Calculated properties

RhPdNi₂Ge₂ (P4mm), neutral Pd on the Ge site (Pd_Ge) (next to 4 Ni, 4 Pd and 1 Rh), 24-atom cell, from the pure elements by HSE06 (remark: doubtful: it includes the strain energy of another functional's geometry) => defect formation energy 3.62 eV
famatinite-type Cu₃AsSe₄, vanadium dopant on a Cu site (site 2 of 2), 16.7% V by r2SCAN => lattice constant c 11.29 Å, mean distance from the doped site to its 4 nearest neighbours 2.321 Å, change in volume per atom 4.016 %
BeCu₂SnTe₄ (I4̄), Bi dopant on a Te site (Bi_Te), 1 in 16 by r2SCAN => calculated gap between filled and empty levels 0.000 eV
In₄N₂PAs (P3m1), neutral N monovacancy (V_N) (site 2 of 2), 32-atom cell, from the pure elements by OFR2 (remark: doubtful: it includes the strain energy of another functional's geometry) => defect formation energy 0.83 eV
(112̄0) SrZnBiH surface (P3m1), 9.0 Å film by r²SCAN+D4 => ionization energy 4.41 eV
SrZrAs₂O₈ (C2/m), Sb dopant on an As site (Sb_As), 1 in 6 by HSE06 => lattice constant a 8.599 Å, lattice constant b 5.660 Å, lattice constant c 7.624 Å, mean distance from the doped site to its 4 nearest neighbours 1.864 Å, change in volume per atom 1.369 %
(311) L12 Ni₃Fe surface, 4.2 Å film by LDA (remark: doubtful: it includes the strain energy of another functional's geometry) => surface energy 3.32 J/m2
4Hb-tantalum(IV) selenide (P6₃/mmc), Na dopant on a Ta site (Na_Ta) (site 2 of 2), 6.25% Na by rVV10 => density of states within about 0.4 eV of the Fermi level 0.547 states/eV per atom
Sc₃Pd₂Ge₄ (C2/m) by optPBE-vdW => density of states within about 0.4 eV of the Fermi level 0.420 states/eV per atom
Ca3ZnAl3Ge2 (P31m), Cu substituting for Ge, 1 in 6 by r²SCAN+SOC (remark: doubtful: it includes the strain energy of another functional's geometry) => substitution energy 1.23 eV
(001) Ti₂NbCo₃ surface (Imma), 11.7 Å film by PBEsol => calculated band gap 0.00 eV
(112̄0) Y₂Cu₆Al surface (P3̄m1), 10.7 Å film by r2SCAN => work function 4.21 eV
3R-NbS2 (R3m) by r²SCAN+D3(BJ) => density of states within about 0.4 eV of the Fermi level 0.700 states/eV per atom
(101) Ga₂SnBi₂ surface (I4/mmm), 11.2 Å film by PBEsol+D3 (remark: doubtful: it includes the strain energy of another functional's geometry) => surface energy 0.70 J/m2
V11Co (Immm) by HSE06 (remark: doubtful: it includes the strain energy of another functional's geometry) => energy of formation -0.02 eV/atom
(100) Sc₃AuO₆ surface (P1̄), 12.7 Å film by N12-SX => calculated smallest direct gap 3.935 eV
(010) LiCaGaN₂ surface (P2₁/c), 6.9 Å film by r2SCAN => surface energy 1.41 J/m2
(100) TmMn₂Ge₂ surface (I4/mmm), 3.9 Å film by PBEsol => work function 4.18 eV
Y₂Sc₂GaN₅ (R3m), neutral Sc monovacancy (V_Sc) (site 2 of 2), 30-atom cell by r2SCAN (remark: doubtful: the moment doesn't fit the electron count, so bands are partly filled on this k-mesh) => calculated widest gap near the Fermi level 1.200 eV, calculated gap between filled and empty levels 0.000 eV
CsNa2As (Pmmn), Cd substituting for Na, 1 in 16 by PBEsol (remark: doubtful) => net spin moment of the cell 0.251 μB, largest spin moment on one atom 0.025 μB
SiS2 (P21/c), In substituting for Si, 12.5% In by r²SCAN+D3(BJ) => net spin moment of the cell 1 μB, largest spin moment on one atom 0.259 μB
(112̄0) MgZnIn surface (P6̄m2), 9.3 Å film by r2SCAN => surface energy 0.67 J/m2
Cr₁₂Ga₂Sn (I4/m) by HSE06 => energy of formation 0.88 eV/atom
Ti₅TaN₆ (C2/m) by HSE06 => density of states within about 0.4 eV of the Fermi level 0.350 states/eV per atom